| Crystal | Theory | Hole barrier from the first layer into the second [eV] | Calculated first layer's gap [eV] | Calculated second layer's gap [eV] |
|---|---|---|---|---|
| K0.5Na0.5TaO3–CaHf0.75Ti0.25O3 heterointerface, pseudomorphic on CaHf0.75Ti0.25O3(001) | a dielectric-dependent hybrid+SOC | 0.119 | 3.934 | 5.063 |